{"compound": "α-quartz SiO2", "system": "B_Si–C_O complex, charge +1, C1 symmetry, local vibrational mode: the highest of 4, mainly a stretch of O-C", "method": "r2SCAN", "remark": "its lab check passed, but had no case like this", "isotope shift of the harmonic wavenumber (¹⁰B in place of ¹¹B at the defect's B) [cm-1]": 1.2, "isotope shift of the harmonic wavenumber (¹³C in place of ¹²C at the defect's C) [cm-1]": -33.4, "isotope shift of the harmonic wavenumber (¹⁸O in place of ¹⁶O at an O 1.28 Å from the defect's C) [cm-1]": -34.4}